Calculated properties

amorphous SiO₂ with 4.1 OH per 100 Å² of surface, reaction O-[C4H12NSi]* + Hf(OtBu)4 → O-Hf(OtBu)3* + [C4H12NSi]OtBu (Hf(OtBu)4 = tetrakis(tert-butoxo)hafnium) at a full inhibitor layer of bis(dimethylamino)dimethylsilane (bound by SiMe2(NMe2)2 + H* → SiC4H12N* + C2H7N; 2.1 per nm²), less one molecule per cell,, 1.45 nm² cell by rev-vdW-DF2//r²SCAN+rVV10 (remark: not checked against measurements; one patch of a glass that a learned potential made; the reference layer relaxed to a lower form; the slab has a lower form) → energy change of reaction from isolated reactants to adsorbed products 0.19 eV, reaction energy to the fully separated products, referenced to the separated reactants 0.30 eV
dissociation of adsorbed CF₂C(O)O into adsorbed CFC(O)O and F on Ru(0001) by r²SCAN+rVV10//rev-vdW-DF2 (remark: not checked against measurements) → energy change of the surface reaction, each species adsorbed on its own -0.16 eV
H/Si(110) (1 H on each first-layer Si), reaction SnCl4 → SnCl3* + Cl* (opening one of the surface's Si-Si bonds), 1.25 nm² cell by optB88-vdW//r²SCAN+rVV10 (remark: not checked against measurements) → energy change of reaction from isolated reactants to adsorbed products 0.23 eV
reaction Ru(chd)(CO)* → Ru(CO)* + chd* on Al-terminated RuAl(100), chd: 1,3-cyclohexadiene by RPBE//rev-vdW-DF2 (remark: this method puts whole depositions too far uphill) → energy change of the surface reaction, each species adsorbed on its own 0.43 eV
the reaction SiH3CH3* → SiH2CH3* + H* on Si-terminated tetragonal MoSi2(112) by optB88-vdW//rev-vdW-DF2 (remark: not checked against measurements) → energy change of the surface reaction, each species adsorbed on its own -1.06 eV
SiC (4H polytype, (0001) surface, one H bound to each top Si), reaction Si-H* + MoO2Cl2 → Si-MoO2Cl* + HCl, 0.98 nm² cell by optB88-vdW//r²SCAN+rVV10 (remark: not checked against measurements; on the hexagonally stacked one of this polytype's two terraces) → energy change of reaction from isolated reactants to adsorbed products 0.96 eV, reaction energy to the fully separated products, referenced to the separated reactants 1.23 eV, byproduct desorption energy, E_des 0.27 eV
dissociation of adsorbed BCl₂ into adsorbed BCl and Cl on Rh(111) by RPBE//rev-vdW-DF2 (remark: not checked against measurements) → energy change of the surface reaction, each species adsorbed on its own -0.92 eV
hydroxylated (1̄11) surface of monoclinic ZrO₂, with 4.5 bridging OH groups per nm², reaction Ru(tmm)(CO)3 → Ru(tmm)(CO)2* + CO (Ru(tmm)(CO)3 = tricarbonyl(trimethylenemethane)ruthenium) at a full inhibitor layer of butanethiol (bound by BuSH + OH* → C4H9S* + H2O; 3.0 per nm²), 1.33 nm² cell by ωB97M-V//r²SCAN+rVV10 (remark: not checked against measurements) → energy change of reaction from isolated reactants to adsorbed products 0.86 eV
splitting of Mo(CH₂CHCH₂)(CO)* into co-products Mo(CH₂CHCH₂)* and CO* on the (111) face of molybdenum by RPBE//rev-vdW-DF2 (remark: this method puts whole depositions too far uphill) → energy change of the surface reaction, each species adsorbed on its own -0.23 eV
the reaction CH3NCH* → CH3NC* + H* on Si-terminated C49-TiSi2(021) (axes a < c < b) by optB88-vdW//rev-vdW-DF2 (remark: not checked against measurements) → energy change of the surface reaction, each species adsorbed on its own 0.31 eV
sp²-bonded amorphous BN, reaction B-N + NH3 → B-NH2 + H-N of one molecule with one B-N bond, at one 1.51 Å bond picked for a low transition state and for a low product, with the attacked B bonded to 3 N, and the leaving N to 3 B at angles of 105° and 135° to the bond by r²SCAN+rVV10 (remark: this method missed its lab check on reaction energies; the glass is a bond-switching model) → ΔE_rxn (vs. free molecule + empty glass, negative = favourable) -2.81 eV
H dissociation step SiHN(C(CH₃)(NCH(CH₃)₂))(CH(CH₃)₂)(ad) → SiN(C(CH₃)(NCH(CH₃)₂))(CH(CH₃)₂)(ad) + H(ad) on the Ni/Si-terminated NiSi(111) slab by r²SCAN+rVV10//rev-vdW-DF2 (remark: not checked against measurements; the surface itself rearranges) → energy change of the surface reaction, each species adsorbed on its own -0.88 eV
clean Si(001)-2x1, reaction SbH3(g) → SbH2* + H* (dissociative adsorption) at neighbouring atoms of two dimers in one row (bare Ge and bare Ge), 2.36 nm² cell by RPBE//r²SCAN+rVV10 (remark: not checked against measurements) → reaction energy relative to the separated reactants -0.99 eV
reaction Mo((CH3)3CN)2(N(CH3)2)2(NH2)* → Mo((CH3)3CN)2(N(CH3)2)(NH2)* + N(CH3)2* on Mo/N-terminated β-Mo2N(001) by r²SCAN+rVV10//rev-vdW-DF2 (remark: this method puts whole depositions too far uphill) → energy change of the surface reaction, each species adsorbed on its own -1.87 eV
amorphous HfO2 with 6.7 OH per nm², reaction O-H* + HfCp2Me2 → O-Hf(C5H5)2Me* + CH4 (HfCp2Me2 = bis(cyclopentadienyl)dimethylhafnium) at a full inhibitor layer of acetylacetone (enol) (bound by Hacac + OH* → C5H7O2* + H2O; 3.3 per nm²), less one molecule per cell,, 1.19 nm² cell by ωB97M-V//r²SCAN+rVV10 (remark: not checked against measurements; one patch of a glass that a learned potential made; the separated products may be too high) → reaction energy to the fully separated products, referenced to the separated reactants -0.40 eV
transfer of the cyclo-C(CH₂)CHCHCHCH ligand from the Ir adatom of Ir(cyclo-C(CH₂)CHCHCHCH)* to the Ir(211) surface by RPBE//rev-vdW-DF2 (remark: this method puts whole depositions too far uphill) → energy change of the surface reaction, each species adsorbed on its own 0.45 eV
CH₃N* → CH₃* + N* on the Al-terminated Al₃Ta(110) surface by r²SCAN+rVV10//rev-vdW-DF2 (remark: not checked against measurements) → energy change of the surface reaction, each species adsorbed on its own 0.42 eV
clean W(110), reaction HfCp2Me2 → Hf(C5H5)2Me* + Me* (HfCp2Me2 = bis(cyclopentadienyl)dimethylhafnium) at a full inhibitor layer of (dimethylamino)trimethylsilane (bound by SiMe3(NMe2) → SiC5H14N* + ½ H2; 2.0 per nm²), less one molecule per cell,, 1.48 nm² cell by r²SCAN+rVV10 (remark: not checked against measurements) → energy change of reaction from isolated reactants to adsorbed products -2.29 eV
a-Si₃N₄ with an areal density of 4.3 per nm² for NH₂ and 4.3 per nm² for NH, reaction N-H* + TiBr4 → N-TiBr3* + HBr, 1.16 nm² cell by optB88-vdW//r²SCAN+rVV10 (remark: not checked against measurements; its edge-sharing tetrahedra may be unusually reactive; one patch of a glass that a learned potential made; the adsorbed by-product has given its proton to another atom; the slab has a lower form) → energy change of reaction from isolated reactants to adsorbed products -1.14 eV, byproduct desorption energy, E_des 0.75 eV
clean GaSb(110), reaction N (adatom) + Sb (top layer) → N (top layer) + Sb (adatom) (an adatom's exchange into the top layer), 1.58 nm² cell by RPBE//r²SCAN+rVV10 (remark: not checked against measurements; other bonds change too) → energy of reaction 0.18 eV
the reaction Al(acac)(CH3)2* → Al(CH3)2* + acac* on Al/Sc-terminated Al3Sc(111), acac: acetylacetonate by RPBE//rev-vdW-DF2 (remark: this method puts whole depositions too far uphill) → energy change of the surface reaction, each species adsorbed on its own -0.44 eV
amorphous Ta₂O₅ with 4.7 OH per 100 Å² of surface, reaction O-H* + Ru(chd)(CO)3 → O-Ru(CO)3(chd·H)* (Ru(chd)(CO)3 = tricarbonyl(1,3-cyclohexadiene)ruthenium), 1.27 nm² cell by optB88-vdW//r²SCAN+rVV10 (remark: not checked against measurements; one patch of a glass that a learned potential made; other bonds change too; the slab has a lower form) → energy change of reaction from isolated reactants to adsorbed products -0.93 eV
Ge(110):H, reaction H* + H* → H2(g) (recombinative desorption) at two bonded surface atoms (Ge-H and Sn-H), 1.36 nm² cell by r²SCAN+rVV10 (remark: not checked against measurements; the surface rearranged as it relaxed) → E_rxn to fully separated products 0.96 eV, E_rxn, adsorbed final state, no desorption 0.92 eV, E_des (product) 0.05 eV
amorphous Al2O3 with 7.2 OH per nm², reaction Hf(OiPr)4 → Hf(OiPr)3* + OiPr* (Hf(OiPr)4 = tetraisopropoxohafnium), 2.22 nm² cell by HSE06-D3(BJ)//r²SCAN+rVV10 (remark: not checked against measurements; one patch of a glass that a learned potential made; other bonds change too; the slab has a lower form) → energy change of reaction from isolated reactants to adsorbed products -2.89 eV